DFT results

a single Ta adatom on Pt(111) under 3% of biaxial compression by r²SCAN+rVV10 (remark: the program warned about an electronic state) -> nearest-neighbour distance to Pt at the preferred adsorption site 2.35 Å, height h at the preferred adsorption site, above the top atom of the clean surface 1.85 Å, Bader charge q in the most favorable site 1.42 e, absolute Hirshfeld spin moment of the adatom at its most stable site 0.00 μB, ΔE(hcp − fcc) 0.035 eV